compound & system & functional & remark & result \\
\hline
clean (110) surface of tungsten & reaction [C6H17NSi2]H* + Hf(NMe2)4 → [C6H17NSi2]Hf(NMe2)3* + HNMe2 (Hf(NMe2)4 = tetrakis(dimethylamido)hafnium) at a full inhibitor layer of hexamethyldisilazane (bound by SiMe3(NHSiMe3) → Si2C6H18N* + ½ H2; 2.0 per nm²), 1.48 nm² cell, gas at 10 Pa & transition-state theory on optB88-vdW//r2SCAN+rVV10 & not checked against measurements; with estimated vibrations & E$_a$(from adsorbed state, 250 °C) in the Arrhenius rate law 0.56 eV; log10 k$_{fwd}$ (k$_{fwd}$ in s⁻¹, adsorbed reactant) at 250 °C 3.1; log10 of the rate constant of the reverse reaction in s⁻¹ at 250 °C 4.7; log10 of the reactive sticking coefficient at 250 °C -9.4 \\
amorphous-like RuO$_2$ layer on Ru(0001) with 3.8 surface OH per nm² (modelling Ru's native oxide) & reaction O-H* + MoOCl4 → O-MoOCl3* + HCl, 1.57 nm² cell, gas at 10 Pa & transition-state theory on optB88-vdW//r2SCAN+rVV10 & r2SCAN+rVV10 missed its lab check on sticking probabilities; includes a rearrangement of the surface; its electronic state is in doubt; one patch of a glass that a learned potential made; other bonds change too; with estimated vibrations & E$_a$(from adsorbed state, 250 °C) in the Arrhenius rate law 0.79 eV; log10 k$_{fwd}$ (k$_{fwd}$ in s⁻¹, adsorbed reactant) at 250 °C 5.4 \\
amorphous Al2O3 with 7.2 OH per nm² & reaction O-H* + HfCl4 → O-HfCl3* + HCl at a full inhibitor layer of bis(dimethylamino)dimethylsilane (bound by SiMe2(NMe2)2 + H* → SiC4H12N* + C2H7N; 1.8 per nm²), less one molecule per cell,, 1.11 nm² cell, gas at 10 Pa & transition-state theory on r2SCAN+rVV10 & not checked against measurements; one patch of a glass that a learned potential made; the slab has a lower form; with estimated vibrations & E$_a$(from adsorbed state, 250 °C) in the Arrhenius rate law 0.99 eV; lg(A/s⁻¹) for the forward reaction of the adsorbed reactant, T = 250 °C 13.1; log10 k$_{fwd}$ (k$_{fwd}$ in s⁻¹, adsorbed reactant) at 250 °C 3.6; log10 of the rate constant of the reverse reaction in s⁻¹ at 250 °C 11.8; Arrhenius activation energy for desorption of the gaseous product at 250 °C 0.21 eV; log10 of the prefactor of desorption of the gaseous product in s⁻¹ at 250 °C 14.5 \\
a-SiO$_2$ with a surface OH coverage of 4.1 per nm² & reaction O-H* + InMe3 → O-InMe2* + CH4 (InMe3 = trimethylindium) at a full inhibitor layer of (dimethylamino)trimethylsilane (bound by SiMe3(NMe2) + H* → SiC3H9* + C2H7N; 2.8 per nm²), 1.45 nm² cell, gas at 10 Pa & transition-state theory on rev-vdW-DF2//r2SCAN+rVV10 & not checked against measurements; one patch of a glass that a learned potential made; the slab has a lower form; with estimated vibrations & E$_a$(from adsorbed state, 250 °C) in the Arrhenius rate law 1.24 eV; log10 k$_{fwd}$ (k$_{fwd}$ in s⁻¹, adsorbed reactant) at 250 °C -2.4; log10 of the rate constant of the reverse reaction in s⁻¹ at 250 °C -3.4; log10 of the reactive sticking coefficient at 250 °C -15.7 \\
a-Si$_3$N$_4$ with an areal density of 4.3 per nm² for NH$_2$ and 4.3 per nm² for NH & reaction [C5H7O2]* + Ru(cymene)(chd) → [C5H7O2]Ru(cymene)* + chd (Ru(cymene)(chd) = (1,3-cyclohexadiene)(p-cymene)ruthenium) at a full inhibitor layer of acetylacetone (enol) (bound by Hacac + NH2* → C5H7O2* + NH3; 3.4 per nm²), less one molecule per cell,, 1.16 nm² cell, gas at 10 Pa & transition-state theory on optB88-vdW//r2SCAN+rVV10 & not checked against measurements; crowded by its periodic images; from a constrained structure, not a true saddle; its edge-sharing tetrahedra may be unusually reactive; one patch of a glass that a learned potential made; the products lie above the transition state; the slab has a lower form; with estimated vibrations & E$_a$(from adsorbed state, 250 °C) in the Arrhenius rate law 2.48 eV; log10 k$_{fwd}$ (k$_{fwd}$ in s⁻¹, adsorbed reactant) at 250 °C -9.7 \\
clean (110) surface of molybdenum & reaction [C4H9O3P]H* + Mo(NtBu)2(NMe2)2 → [C4H9O3P]Mo(NtBu)2(NMe2)* + HNMe2 (Mo(NtBu)2(NMe2)2 = bis(tert-butylimido)bis(dimethylamido)molybdenum) at a full inhibitor layer of butylphosphonic acid (bound by BuPO3H2 → PC4H10O3* + ½ H2; 5.9 per nm²), less one molecule per cell,, 1.54 nm² cell, gas at 10 Pa & transition-state theory on rev-vdW-DF2//r2SCAN+rVV10 & not checked against measurements; from a constrained structure, not a true saddle; the reference layer relaxed to a lower form; with estimated vibrations & E$_a$(from adsorbed state, 250 °C) in the Arrhenius rate law 4.66 eV; log10 k$_{fwd}$ (k$_{fwd}$ in s⁻¹, adsorbed reactant) at 250 °C -35.3; log10 of the reactive sticking coefficient at 250 °C -50.8 \\
bare Ru(0001) & reaction Ru(EtCp)(NC4H4) → C11H12NRu* + H* (by C-H scission; Ru(EtCp)(NC4H4) = (ethylcyclopentadienyl)(pyrrolyl)ruthenium) at a full inhibitor layer of acetylacetone (enol) (bound by Hacac → C5H7O2* + ½ H2; 2.5 per nm²), 1.57 nm² cell, gas at 10 Pa & transition-state theory on r2SCAN+rVV10 & not checked against measurements; a spectator ligand has slipped on or left its metal; an unconfirmed saddle; other bonds change too; the inhibitors move aside, over an unknown barrier; the top may be a constrained point on the way into the layer; with estimated vibrations & E$_a$(from adsorbed state, 250 °C) in the Arrhenius rate law 1.93 eV; lg(A/s⁻¹) for the forward reaction of the adsorbed reactant, T = 250 °C 12.6; log10 k$_{fwd}$ (k$_{fwd}$ in s⁻¹, adsorbed reactant) at 250 °C -5.9; log10 of the rate constant of the reverse reaction in s⁻¹ at 250 °C 8.3; log10 of the reactive sticking coefficient at 250 °C -16.0 \\
Si(100)-(2×1), with one H on each dimer atom & reaction Si-H* + Hf(NEtMe)4 → Si-Hf(NEtMe)3* + HNEtMe (Hf(NEtMe)4 = tetrakis(ethylmethylamido)hafnium), 1.18 nm² cell, gas at 10 Pa & transition-state theory on optB88-vdW//r2SCAN+rVV10 & r2SCAN+rVV10 missed its lab check on sticking probabilities; crowded by its periodic images & E$_a$(from adsorbed state, 250 °C) in the Arrhenius rate law 0.62 eV; log10 k$_{fwd}$ (k$_{fwd}$ in s⁻¹, adsorbed reactant) at 250 °C 6.8; log10 of the reactive sticking coefficient at 250 °C -5.2 \\
bare Cu(111) & reaction SiMe2(C2H4CF3)(NMe2) → C7H15F3NSi* + H* (by C-H scission; SiMe2(C2H4CF3)(NMe2) = (dimethylamino)dimethyl(3,3,3-trifluoropropyl)silane), 0.88 nm² cell, gas at 10 Pa & transition-state theory on optB88-vdW//r2SCAN+rVV10 & r2SCAN+rVV10 missed its lab check on sticking probabilities; crowded by its periodic images & E$_a$(from adsorbed state, 250 °C) in the Arrhenius rate law 0.84 eV; log10 k$_{fwd}$ (k$_{fwd}$ in s⁻¹, adsorbed reactant) at 250 °C 5.3; log10 of the rate constant of the reverse reaction in s⁻¹ at 250 °C 11.3; log10 of the reactive sticking coefficient at 250 °C -4.8 \\
a-HfO$_2$ with a surface OH coverage of 6.7 per nm² & reaction O-H* + RuCpEt(CO)2 → O-RuEt(CO)2* + CpH (RuCpEt(CO)2 = dicarbonyl(cyclopentadienyl)(ethyl)ruthenium), 1.19 nm² cell, gas at 10 Pa & transition-state theory on rev-vdW-DF2//r2SCAN+rVV10 & this method missed its lab check on sticking probabilities; a higher saddle may lie on the way; one patch of a glass that a learned potential made & E$_a$(from adsorbed state, 250 °C) in the Arrhenius rate law 1.27 eV; log10 k$_{fwd}$ (k$_{fwd}$ in s⁻¹, adsorbed reactant) at 250 °C 0.2; log10 of the rate constant of the reverse reaction in s⁻¹ at 250 °C 8.1; log10 of the reactive sticking coefficient at 250 °C -10.9 \\
bare Pt(111) & reaction SiMe2(NMe2)2 → C6H17N2Si* + H* (by C-H scission; SiMe2(NMe2)2 = bis(dimethylamino)dimethylsilane), 1.07 nm² cell, gas at 10 Pa & transition-state theory on r2SCAN+rVV10 & this method missed its lab check on sticking probabilities; its electronic state is in doubt & E$_a$(from adsorbed state, 250 °C) in the Arrhenius rate law 0.49 eV; lg(A/s⁻¹) for the forward reaction of the adsorbed reactant, T = 250 °C 12.4; log10 k$_{fwd}$ (k$_{fwd}$ in s⁻¹, adsorbed reactant) at 250 °C 7.7; log10 of the rate constant of the reverse reaction in s⁻¹ at 250 °C 3.8; log10 of the reactive sticking coefficient at 250 °C 0.0 \\
hydroxylated m-ZrO$_2$($\bar{1}$11) with 4.5 bridging OH/nm² & reaction O-H* + HfI4 → O-HfI3* + HI, 1.33 nm² cell, gas at 10 Pa & transition-state theory on ωB97M-V//r2SCAN+rVV10 & r2SCAN+rVV10 missed its lab check on sticking probabilities; a lower path may exist; includes a rearrangement of the surface; other bonds change too & E$_a$(from adsorbed state, 250 °C) in the Arrhenius rate law 1.18 eV; log10 k$_{fwd}$ (k$_{fwd}$ in s⁻¹, adsorbed reactant) at 250 °C 1.8 \\
Cu2O(100) with 5.6 bridging OH per nm² (a model of copper's native oxide) & reaction Ru(EtCp)2 → C14H17Ru* + H* (by C-H scission, and then H2O leaves to the gas; Ru(EtCp)2 = bis(ethylcyclopentadienyl)ruthenium) at a full inhibitor layer of acetic acid (bound by AcOH + OH* → C2H3O2* + H2O; 5.6 per nm²), less one molecule per cell,, 1.43 nm² cell, gas at 10 Pa & transition-state theory on r2SCAN+rVV10 & not checked against measurements; with estimated vibrations & E$_a$(from adsorbed state, 250 °C) in the Arrhenius rate law 1.40 eV; lg(A/s⁻¹) for the forward reaction of the adsorbed reactant, T = 250 °C 12.8; log10 k$_{fwd}$ (k$_{fwd}$ in s⁻¹, adsorbed reactant) at 250 °C -0.7; log10 of the rate constant of the reverse reaction in s⁻¹ at 250 °C 8.9; Arrhenius activation energy for desorption of the gaseous product at 250 °C 0.82 eV; log10 of the prefactor of desorption of the gaseous product in s⁻¹ at 250 °C 16.5 \\
clean TiN(100) surface & reaction HfCl4 → HfCl3* + Cl* at a full inhibitor layer of acetylacetone (enol) (bound by Hacac → C5H7O2* + ½ H2; 3.4 per nm²), 1.78 nm² cell, gas at 10 Pa & transition-state theory on rev-vdW-DF2//r2SCAN+rVV10 & not checked against measurements; from a constrained structure, not a true saddle; with estimated vibrations & E$_a$(from adsorbed state, 250 °C) in the Arrhenius rate law 0.97 eV; log10 k$_{fwd}$ (k$_{fwd}$ in s⁻¹, adsorbed reactant) at 250 °C 2.2; log10 of the rate constant of the reverse reaction in s⁻¹ at 250 °C 9.5; lg(r$_f$ / s⁻¹) per site, reverse reaction excluded, T = 250 °C -8.1 \\
amorphous TiO2 with 4.1 OH per nm² & reaction [C6H6N]* + MoO2Cl2 → Cl* + [C6H6N]MoO2Cl at a full inhibitor layer of aniline (bound by aniline + OH* → C6H6N* + H2O; 2.7 per nm²), less one molecule per cell,, 1.46 nm² cell, gas at 10 Pa & transition-state theory on HSE06-D3(BJ)//r2SCAN+rVV10 & not checked against measurements; a higher saddle may lie on the way; an unconfirmed saddle; one patch of a glass that a learned potential made; with estimated vibrations & E$_a$(from adsorbed state, 400 °C) in the Arrhenius rate law 0.60 eV; log10 k$_{fwd}$ (k$_{fwd}$ in s⁻¹, adsorbed reactant) at 400 °C 8.7; log10 of the rate constant of the reverse reaction in s⁻¹ at 400 °C 9.6; log10 of the reactive sticking coefficient at 400 °C 0.0 \\
OH-covered wurtzite CoO(0001) (5.7 bridging OH/nm²) as a model for the native oxide on Co & reaction Ru(dmbd)(CO)3 → Ru(dmbd)(CO)2* + CO (Ru(dmbd)(CO)3 = tricarbonyl(2,3-dimethylbutadiene)ruthenium), 1.40 nm² cell, gas at 10 Pa & transition-state theory on optB88-vdW//r2SCAN+rVV10 & r2SCAN+rVV10 missed its lab check on sticking probabilities; a lower path may exist; this method nearly closes the oxide's gap & E$_a$(from adsorbed state, 250 °C) in the Arrhenius rate law 1.00 eV; log10 k$_{fwd}$ (k$_{fwd}$ in s⁻¹, adsorbed reactant) at 250 °C 2.2; log10 of the rate constant of the reverse reaction in s⁻¹ at 250 °C 5.4; log10 of the reactive sticking coefficient at 250 °C -9.4 \\